According to r2SCANh, Cu16SiB15PSe31 (#1) has an E_f of -0.2 eV/atom.

According to r2SCAN+U, Cs2LiCeF6 (Fm-3m) has an E_f of -3.6 eV/atom.

At the r²SCAN level, Hg2InGa2AlS8 (#5) shows an E_f of -0.7 eV/atom.

According to r2SCAN+rVV10, ScSbSi2S6 (#146) has an E_f of -0.9 eV/atom.

According to r²SCAN, Mo5Ge3 (#140) has an E_f of -0.1 eV/atom.

At the r²SCAN level, TaW10Mo3As (#99) shows an E_f of 0.0 eV/atom.

At the r²SCAN level, V2W (#164) (nonmagnetic calculation) shows an E_f of -0.1 eV/atom.

According to r2SCAN+rVV10, KZnP (P63/mmc) has an E_f of -0.6 eV/atom.